Task: estimate the r2SCAN+rVV10 result for a neutral Te vacancy in Cu3TaTe4 (P-43m) (Te-rich).
Answer: ΔE_f 3.93 eV

Q: What does r²SCAN give for a neutral vacancy on the Ag sublattice in chalcopyrite GaAgSe2 (I-42d, No. 122) (silver-rich environment)?
A: The ΔE_f is 0.66 eV.

Q: What does r²SCAN give for a neutral vacancy on the O sublattice in Ir3K2O8 (C2/m, No. 12) (oxygen-rich environment)?
A: The ΔE_f is 2.67 eV.

Q: What does r²SCAN give for a neutral Cr vacancy in HgCr2O4 (Fd-3m) (Cr-rich)?
A: The ΔE_f is 5.64 eV.

Q: What does r²SCAN give for a neutral vacancy on the Al sublattice in Al3AgAs2Te2 (P-4m2, No. 115) (aluminum-rich environment)?
A: The ΔE_f is 2.90 eV.

Q: What does r²SCAN give for a neutral Sn vacancy in CaAu4Sn12 (Im-3) (Sn-rich)?
A: The ΔE_f is 1.38 eV.

Q: What does r²SCAN give for a neutral vacancy on the N sublattice in La3B2N3 (P2/m, No. 10) (nitrogen-rich environment)?
A: The ΔE_f is 2.69 eV.

Task: estimate the r2SCAN+U result for a neutral vacancy on the O sublattice in monoclinic MoGd2O6 (oxygen-rich environment).
Answer: ΔE_f 3.70 eV

Task: estimate the r²SCAN result for a neutral vacancy on the N sublattice in Ga2Ti3N (P4_132, No. 213) (nitrogen-rich environment).
Answer: ΔE_f 4.44 eV

Task: estimate the r2SCAN+rVV10 result for a neutral vacancy on the S sublattice in AlCuTeS (Cc, No. 9) (sulfur-rich environment).
Answer: ΔE_f 3.43 eV

Task: estimate the r²SCAN result for a neutral N vacancy in CdSiN2 (Pna21) (N-rich).
Answer: ΔE_f 4.09 eV

Task: estimate the r²SCAN result for a neutral vacancy on the O sublattice in SmRbO2 (R-3m, No. 166) (oxygen-rich environment).
Answer: ΔE_f 6.93 eV

Task: estimate the r²SCAN result for a neutral vacancy on the Cu sublattice in TaCu2KSe4 (Ama2, No. 40) (copper-rich environment).
Answer: ΔE_f 1.09 eV

Task: estimate the r²SCAN result for a neutral O vacancy in CaCu3MnRu3O12 (R-3) (O-rich).
Answer: ΔE_f 3.34 eV

Q: What does r²SCAN give for a neutral vacancy on the Ni sublattice in Ga2NiNd (Cmmm, No. 65) (nickel-rich environment)?
A: The ΔE_f is 1.48 eV.

Task: estimate the r²SCAN result for a neutral Cu vacancy in CsCu5S3 (Pmma) (Cu-rich).
Answer: ΔE_f -0.31 eV

Q: What does r²SCAN give for a neutral vacancy on the N sublattice in Au2La6N (P2_1/c, No. 14) (nitrogen-rich environment)?
A: The ΔE_f is 3.20 eV.

Q: What does r²SCAN give for a neutral vacancy on the In sublattice in In2Au4La (I4/mmm, No. 139) (indium-rich environment)?
A: The ΔE_f is 0.32 eV.

Task: estimate the r²SCAN result for a neutral vacancy on the Tb sublattice in WTbB4 (Pbam, No. 55) (terbium-rich environment).
Answer: ΔE_f 5.97 eV

Q: What does r2SCAN+rVV10 give for a neutral vacancy on the Sb sublattice in InSbSi2Te6 (R3, No. 146) (antimony-rich environment)?
A: The ΔE_f is 2.33 eV.

Q: What does r2SCAN+rVV10 give for a neutral vacancy on the Se sublattice in Hf2CuNaSe5 (Cmcm, No. 63) (selenium-rich environment)?
A: The ΔE_f is 3.22 eV.

Task: estimate the r2SCAN+rVV10 result for a neutral vacancy on the S sublattice in Bi2Pb2S5 (Pnma, No. 62) (sulfur-rich environment).
Answer: ΔE_f 1.75 eV

Task: estimate the r2SCAN+rVV10 result for a neutral vacancy on the Si sublattice in Rb2SiS3 (C2/m, No. 12) (silicon-rich environment).
Answer: ΔE_f 3.80 eV

Task: estimate the r2SCAN+rVV10 result for a neutral vacancy on the Se sublattice in HgYCsSe3 (Cmcm, No. 63) (selenium-rich environment).
Answer: ΔE_f 1.82 eV